DFT results

With SevenNet-l3i5 (machine-learned potential), we obtain for strontium-site lanthanum in SrGeOSe₂ in No. 19 (substituted fraction x = 1/8) a substitution energy of -0.90 eV.
Calculations on a CuRhTi₆(100) slab in No. 139 (thickness t = 10.6 Å) with HISS yield a theoretical band gap of 0.00 eV.
With PBEsol+SOC, we obtain for hafnium-site gadolinium in rock-salt hafnium nitride (substituted fraction x = 1/16) a density of states within about 0.4 eV of the Fermi level of 0.293 states/eV per atom, a net spin moment of the cell of 6.643 μB, a largest spin moment on one atom of 6.625 μB and a largest orbital moment on one atom, in size of 0.040 μB.
With DFT-r2SCAN, we obtain for Mn substituting for Ti in TiO2-II in Pbcn (1 in 8) a substitution energy of 4.20 eV.